DFT results

r2SCAN+rVV10 gives the reaction Hf-O + NH3 → Hf-NH2 + H-O of one molecule with one Hf-O bond in HfSiO4 in the amorphous state (in the product state for one representative 2.16 Å Hf–O bond, attacked Hf initially coordinated by 7 O, leaving O by 3 Hf at 90° and 147° to that bond) (remark: a learned potential made the glass; other bonds change too; the attacked bond doesn't fully break) a distance between the attacked Hf and the leaving O of 2.28 Å, a distance between the attacked Hf and the N of the molecule of 2.45 Å, a distance between the attacking molecule's nitrogen and the transferring hydrogen of 2.56 Å and a leaving O–transferred H separation of 0.97 Å.
PBEsol on rescaled r2SCAN geometries (VASP) gives Li_i at a (4,1)-type SF on the (0001) plane in CSi (#186) (4H host, Zhdanov sequence running toward the Si-terminated surface, +1 charge state, energy zero at its ground-state bulk site on the polar SF's lower-energy side) (remark: not checked against measurements; uncertain by about 0.005 eV from the potential step across the fault) a relative energy of the site coordinated by 4 C, 0.9 Å from the fault centre towards the anion-terminated face of 0.064 eV and a relative energy of the site coordinated by 4 C, 3.5 Å from the fault centre towards the anion-terminated face of 0.009 eV.
rev-vdW-DF2 gives the reaction CoCp(CO)2* + O* → Co(cyclo[CCHCHCHCH])(CO)2* + OH* on Co(0001) (remark: this method missed its lab check) a ΔE‡ from the separately adsorbed reactants of 1.25 eV.
B2GP-PLYP-D3(BJ)//ωB97X-D3(BJ) predicts that the gas-phase dissociation AlH2Et → AlH2 + C2H5 (remark: not checked against measurements) has a bond dissociation energy at 0 K of 3.18 eV.
r2SCAN on HSE06 geometries gives interstitial Fe in zinc-blende SiGe (F-43m) (an ordered alloy, charge +1, spin 3/2, about C3v symmetry, nucleus: Fe with 4 Si at 2.45 to 2.50 Å and 6 Ge at 2.77 to 2.85 Å, part of the defect and with the most spin) (remark: transition-metal guests' couplings missed their lab check; the orbital term is left out, and may be large) an isotropic ⁵⁷Fe hyperfine coupling constant A_iso of -9.78 MHz and an iron-57 axial hyperfine constant (A∥ − A_iso)/2 of 1.82 MHz.
ωB97M(2)//PBE0-D3(BJ) gives the gas-phase reaction MoCl4(NCMe)2 + NH3 → MoCl3(NH2)(NCMe)2 + HCl (NCMe: acetonitrile) (remark: not checked against measurements) a molar enthalpy of reaction, Δ_rH_m, at 298 K of 35.8 kJ mol⁻¹.
transition-state theory on optB88-vdW//r2SCAN+rVV10 gives the reaction Ru(EtCp)2 → Ru(EtCp)* + EtCp* (Ru(EtCp)2 = bis(ethylcyclopentadienyl)ruthenium) on OH-terminated wz-CoO(0001), 5.7 bridge-bonded OH per nm², a model for cobalt's native oxide (1.40 nm² periodic slab, gas held at 10 Pa) (remark: r2SCAN+rVV10 missed its lab check on sticking probabilities; a lower path may exist; the product can fall back, so it assumes a further step that takes 1 s; the saddle covers only part of the step; this method nearly closes the oxide's gap; with estimated vibrations) a log10(net TOF / s⁻¹) at 150 °C, without competing reactions of -19.9, a log10(net TOF / s⁻¹) at 250 °C, without competing reactions of -18.8, a log10(net TOF / s⁻¹) at 350 °C, without competing reactions of -18.0 and a log10(net TOF / s⁻¹) at 450 °C, without competing reactions of -17.5.
r2SCAN ΔSCF on r2SCAN+rVV10 geometries predicts that an N atom (bonded to 2 C and Zr, and to Ti of the surface; one of 3 alike) of intact adsorbed Zr(NMe2)4 on bare, unpassivated (100) TiN (surface concentration Γ = 0.86 nm⁻²) (remark: its lab check passed, but had no case like this) has a N 1s initial-state shift vs. the substrate line of 0.70 eV.
DFT-r2SCAN predicts that an O atom (bonded to 1 In and 2 Zn at 1.88 to 2.07 Å) in a-InZnO (In:Zn = 2:1) (pristine structure from quench run 2) (remark: such values missed their lab check; a learned potential made the glass; the sign means little, as η is near 1) has a ¹⁷O quadrupole coupling constant (C_Q) of 2.39 MHz and an asymmetry parameter of the nuclear quadrupole interaction of 0.93.
scalar-relativistic LDA predicts that a two-atom system of uncharged C and Ga in free space (most stable electronic state found within the spin-unrestricted approach) (remark: unlike r2SCAN's) has a 2M_S at R = 1.5 Å of 1.
transition-state theory on r2SCAN+rVV10 predicts that the reaction Ru(EtCp)(NC4H4) → Ru(NC4H4)* + EtCp* (Ru(EtCp)(NC4H4) = (ethylcyclopentadienyl)(pyrrolyl)ruthenium) on hydroxylated m-ZrO2(-111) surface (4.5 bridging OH/nm²) (1.33 nm² periodic slab, gas held at 10 Pa) (remark: this method missed its lab check on sticking probabilities; the product can fall back, so it assumes a further step that takes 1 s; with estimated vibrations) has a log10(net TOF / s⁻¹) at 150 °C, without competing reactions of -31.2, a log10(net TOF / s⁻¹) at 250 °C, without competing reactions of -25.2, a log10(net TOF / s⁻¹) at 350 °C, without competing reactions of -22.9 and a log10(net TOF / s⁻¹) at 450 °C, without competing reactions of -21.6.
r2SCAN on HSE06 geometries predicts that a chromium-for-gallium substitution in GaInO4Zn (#10) (Ga and Zn ordered in rows, charge +2, spin 1/2, about Cs symmetry, nucleus: Zn with 4 O at 1.95 to 2.02 Å, 3.31 Å from the atom with the most spin, mean of 2 alike) has a ⁶⁷Zn quadrupolar coupling constant CQ of -7.82 MHz and a N↑ − N↓ in the atom's Voronoi cell of 0.002 electrons.
HSE06 ΔSCF on r2SCAN geometries gives an O atom (neighbours Ga at 1.84 Å (which has 4 O), In at 2.08 Å (6 O), In at 2.10 Å (5 O); 2.47 Å from the defect) at an O vacancy (charge 0; the missing O was bonded to 3 In and 1 Ga; nearest metals Ga at 1.7 Å, In at 2.0 Å, In at 2.5 Å, In at 2.7 Å and In at 3.2 Å) in amorphous In-Ga oxide (In:Ga = 1:1) (remark: not checked against measurements; a learned potential made the glass; it may ionize in a larger cell) an O 1s chemical shift in binding energy, referenced to the average of all O sites in the defect-free film of -0.14 eV.
CCSD(T) with measured sublimation enthalpies predicts that IrF6(g) + 3/4 Si2H6(g) = Ir(s) + 3/2 SiF4(g) + 9/4 H2(g) has a ΔrH(298 K) of -16.25 eV.
PBE0-D3(BJ)/SMD//B3LYP-D4 gives the reaction in which HF2⁻, accompanied by NH4⁺, splits the Si–N bond of the silicon nitride model fragment SiF3-N(SiH3)2 in an aqueous medium (reactants plus 3 explicit H2O, preformed etchant complex conc. 1 M, associative mechanism) (remark: this method missed its lab check; the change with temperature is unreliable; rough, as its top isn't a saddle; ωB97M-V's Si-N barriers are far below those from measured etch rates) a lg(k/s⁻¹) per bond from Eyring theory at 80 °C and c(preassociated etchant) = 1 mol/L of 6.0.
rev-vdW-DF2 with HSE06 band edges predicts that a tin-for-aluminum substitution in CuAu-ordered AlAs2Ga (ordered alloy, chemical potentials referenced to the elemental phases) (remark: not checked against measurements) has an energy of defect formation with the Fermi level at the gap centre of 1.32 eV and an equilibrium charge state for a mid-gap Fermi level of 1 e.